Simulation summary

Crystal, Functional, Shortest bond from adsorbate Al to surface Al [Å], Al-N bond length within the adsorbate [Å], C-N bond length within the adsorbate [Å]
Al(N(CH₃)₃) adsorbed on Al/Sc-terminated Al₃Sc(111), rev-vdW-DF2, 2.52, 2.08, 1.48